PBE+D3(BJ) gives In8Te4Se3S (P3m1) a V/N of 31.8 Å^3/atom.